Calculated properties

| formula | symmetry | case | functional | remark | specific surface energy [J m⁻²] |
|---|---|---|---|---|---|
| Al4GaSb5(010) surface | Imm2 | d_slab = 10.9 Å | GGA-PBEsol | - | 0.64 |
| Au5Pt(100) surface | C2/m | d_slab = 21.2 Å | EAM (force field) | - | 0.33 |
| Al2NiNb(100) surface | I-4m2 | d_slab = 3.8 Å | GGA-PBEsol | - | 1.90 |
| PtIrSi2(100) surface | Pmn2_1 | d_slab = 3.5 Å | GGA-PBEsol | - | 1.70 |
| CoNiO2(11-20) surface | R-3m | d_slab = 5.6 Å | r²SCAN | doubtful: it includes the strain energy of another functional's geometry | 1.74 |
| FeB(001) surface | Pnma | d_slab = 3.9 Å | LDA | - | 3.56 |
| TaP4 | C2/c | (001) surface, 11.1 Å film | GGA-PBE | doubtful: it includes the strain energy of another functional's geometry | 0.99 |
| ScInS3(10-10) surface | P6_3/mmc | d_slab = 3.6 Å | GGA-PBE | - | 0.36 |
| AgYTe2(100) surface | P-42_1m | d_slab = 10.4 Å | LDA | doubtful: it includes the strain energy of another functional's geometry | 0.72 |
| GaMn3(0001) surface | P6_3/mmc | d_slab = 4.0 Å | PET-OMat-S (machine-learned potential) | - | 1.63 |
| orthorhombic PtSi(010) surface | Pnma | d_slab = 5.5 Å | GGA-PBEsol | - | 1.84 |
| Cu3Ni(11-20) surface | R-3m | d_slab = 6.2 Å | SevenNet-0 (machine-learned potential) | - | 1.62 |
| Sc2YN3(001) surface | Immm | d_slab = 9.8 Å | GGA-PBEsol | - | 2.98 |
| NiH | Fm-3m | (001) surface, 7.3 Å film | GGA-PBE | doubtful: it includes the strain energy of another functional's geometry | 1.33 |
| SnSiO4(010) surface | Pc | d_slab = 5.3 Å | GGA-PBEsol | - | 0.62 |
| NiAl | P6/mmm | (10-11) surface, 7.6 Å film | LDA | - | 2.62 |